{"formula": "baddeleyite-type HfO₂", "case": "Sr_{Hf}–Ta_{Hf} complex, charge -2, spin 1/2, about C1 symmetry, nucleus: O with 1 Hf at 1.98 Å, 1 Ta at 2.00 Å and 1 Sr at 2.43 Å, 2.0 Å from the atom with the most spin", "xc": "HSE06", "¹⁷O isotropic hyperfine coupling constant [MHz]": 5.58, "A_dip(¹⁷O) (A∥ = A_iso + 2A_dip) [MHz]": -3.79, "Voronoi spin population of the atom [electrons]": 0.041, "local s-channel spin population (PAW-sphere projection) [electrons]": -0.001, "Np↑ − Np↓ in the atom's PAW sphere [electrons]": 0.002}
{"formula": "wurtzite ZnO(101̄0), hydroxylated with 3.0 nm⁻² terminal OH, 3.0 nm⁻² bridging OH and 3.0 nm⁻² H₂O", "case": "reaction O-H* + ZrCp(NMe2)3 → O-Zr(C5H5)(NMe2)2* + HNMe2 (first ligand exchange), 1.34 nm² cell", "xc": "r²SCAN+rVV10", "remark": "this method missed its lab check on barriers; a higher saddle may lie on the way; the saddle covers only a later part of the step; the saddle covers only part of the step; the saddle may be that of another motion", "backward barrier from the adsorbed products [eV]": 0.82}
{"formula": "Co(CO)₂(NO)(a) → Co(CO)₂(a) + NO(a), CoSi₂(110), Co/Si termination", "xc": "RPBE//rev-vdW-DF2", "intrinsic activation energy of the surface step, from the adsorbed reactant [eV]": 0.18}
{"formula": "(101) surface of α-cristobalite SiO₂ with 4.9 Q³ silanols/nm²", "case": "band of the O-H stretch of OH bonded to Hf (the highest in wavenumber of 3 such; one mode per cell) at the reacting site before the step Hf-O-H* + SiH(NMe2)3 → Hf-O-SiH(NMe2)2* + HNMe2 (earlier: HfCl4 binds at O-H and loses Cl as HCl, then H2O replaces the grafted group's Cl with OH, releasing HCl (three times)), 1.6 nm² cell", "xc": "r²SCAN+rVV10", "remark": "not checked against measurements", "IR intensity per cell with the field normal to the surface [km/mol]": 100}
{"formula": "amorphous Ga-Zn oxide (Ga:Zn = 1:2)", "case": "Zn atom (bonded to 4 O; 3.54 Å from the defect) at an O vacancy (charge 0; the missing O was bonded to 1 Ga and 3 Zn; nearest metals Zn at 1.7 Å, Zn at 1.8 Å, Zn at 1.9 Å, Ga at 3.0 Å and Zn at 3.2 Å)", "xc": "LAK on r²SCAN geometries", "remark": "such values missed their lab check; a learned potential made the glass; includes a lasting rearrangement of the glass", "QCC C_Q for Zn-67 [MHz]": -41.4}
{"formula": "atomic H on Si-terminated NbSi₂(101̄2) with 9.8 Si per nm² preadsorbed", "case": "1.53 nm² cell", "xc": "r²SCAN+rVV10//rev-vdW-DF2", "remark": "the same calculation in rev-vdW-DF2 missed its lab check on clean surfaces", "reaction energy of formation from gaseous H₂ [eV]": -0.62, "ΔE_ads relative to the clean surface (positive = weaker adsorption) [eV]": -0.08}
{"formula": "CH₃C(CH)O(ads) → CH₂C(CH)O(ads) + H(ads) on Al/Cu-terminated η2-CuAl(001) in the b < c < a axis setting", "xc": "rev-vdW-DF2", "remark": "this method missed its lab check", "intrinsic activation energy of the surface step, from the adsorbed reactant [eV]": 1.35}
{"formula": "bare tetragonal SrTiO3(001), SrO-ended", "case": "ordered monolayer of the alcohol C18H38O (R-OH → RO* + H*, R = octadecyl, H* on a surface anion), 3.3 molecules per nm², 1 per cell", "xc": "optB88-vdW on rev-vdW-DF2 geometries", "remark": "not checked against measurements", "energy change per molecule on reaction of the gas with the uncoated surface (negative if energy is released) [eV]": -3.43}
{"formula": "alpha-Al₂O₃", "case": "C_{O}–Ga_{Al} complex, charge -1, spin 1/2, about C1 symmetry, nucleus: O with 3 Al at 1.85 to 1.93 Å and 1 Ga at 1.94 Å, 3.01 Å from the atom with the most spin", "xc": "PBEsol on HSE06 geometries", "¹⁷O isotropic hyperfine coupling constant [MHz]": -8.25, "A_dip(¹⁷O) (A∥ = A_iso + 2A_dip) [MHz]": -2.83, "quadrupolar coupling constant χ of oxygen-17 [MHz]": 2.22, "Voronoi spin population of the atom [electrons]": 0.017}
{"formula": "hydroxylated β-Ga2O3(010), with 5.8 terminal OH and 5.8 bridging OH per nm²", "case": "reaction O-In(acac)2* + H2O → O-In(OH)(acac)* + Hacac (co-reactant's ligand exchange; following O-H* + In(acac)3 → O-In(acac)2* + Hacac; the grafted In is bonded to one O and two OH of the surface), 1.37 nm² cell", "xc": "transition-state theory on HSE06-D3(BJ)//r²SCAN+rVV10", "remark": "r2SCAN+rVV10 missed its lab check on barriers; a higher saddle may lie on the way; a lower path may exist; the barrier may be largely the molecule's release from another site; the reference surface relaxed to a lower form", "log₁₀ of the first-order rate constant for reaction from the adsorbed state, in s⁻¹, at 300 °C": -1.1, "log₁₀ of the first-order rate constant for reaction from the adsorbed state, in s⁻¹, at 400 °C": 1.0}
{"formula": "hexagonal SiC", "sg": "#186", "case": "interstitial Ni at the core of the basal 90° Shockley partial dislocation with Si core atoms, 4H polytype, Burgers vector 1/3⟨1-100⟩, line along ⟨11-20⟩, glide plane (0001), core structure: glide set, with the single-period reconstruction, one defect per 12.3 Å of line", "xc": "HSE06 on r²SCAN geometries", "remark": "not checked against measurements", "(+1/0) transition level above the bulk valence band maximum for the defect in bulk material [eV]": 0.70}
{"formula": "amorphous oxide of In and Zn in the atomic ratio 1:1", "case": "O atom (bonded to 1 In and 3 Zn; 3.20 Å from the defect) at an O vacancy holding one H (charge -1; as H on metal; the missing O was bonded to 1 In and 2 Zn; nearest metals Zn at 1.7 Å, Zn at 1.9 Å, In at 2.1 Å, Zn at 3.3 Å and Zn at 3.5 Å)", "xc": "LAK on r²SCAN geometries", "remark": "such values missed their lab check; a learned potential made the glass; it may ionize in a larger cell; metals trap two of the electrons, and in HSE06 such forms are almost never as stable as charge +1; the sign means little, as η is near 1", "¹⁷O quadrupole coupling C_Q (eQV_zz/h) [MHz]": -1.91}
{"formula": "t-ZrO₂ (P42/nmc) with 1.56% C on the anion sites and 1.56% compensating O vacancies (per O site)", "case": "stress-free, Zr32CO62 cell", "xc": "HSE06", "remark": "not checked against measurements", "average high-frequency dielectric constant ε∞": 4.86}
{"formula": "Si(100)-(2×1):H with one H bonded to each Si of every dimer", "case": "band of the antisymmetric C-H stretch of CH3 bonded to O (mixed with the symmetric C-H stretch of CH3 bonded to C; 2 modes per cell) at the reacting site after the step Si-H* + Hf(MeCp)2Me(OMe) → Si-Hf(MeCp)2(OMe)* + CH4, 1.2 nm² cell", "xc": "PBEsol", "remark": "the product may have lower forms", "intensity-weighted band centre (harmonic) [cm-1]": 2957}
{"formula": "elementary step Ir(CH₂CHCH₂)₃* → Ir(CH₂CHCH₂)₂* + CH₂CHCH₂* over Ir(111) in the presence of 5.6 preadsorbed NH species per nm²", "case": "1.61 nm² cell", "xc": "RPBE//rev-vdW-DF2", "remark": "the layer has a lower arrangement that the search missed; the search may have missed a lower arrangement of the layer; any barrier to entering the layer is left out; no saddle, and the path may rise further", "Ea,app along the proposed path (gas-phase reactant as reference) [eV]": 1.70}
{"formula": "Ga3AlP4", "sg": "P-43m", "case": "Ta on Ga's site, an ordered alloy, in the growth that favours it most, with chemical potentials relative to the elements of -1 eV for Ta and 0 eV for Ga", "xc": "r²SCAN with HSE06 band edges", "remark": "not checked against measurements", "E_f(q = +2, EF = E_VBM) [eV]": 1.64, "E_f(q = +1, EF = E_VBM) [eV]": 2.08, "E_f(q = 0, EF = E_VBM) [eV]": 3.10, "E_f(q = -1, EF = E_VBM) [eV]": 5.29, "formation energy ΔEf with the Fermi level at the center of the bandgap [eV]": 3.10}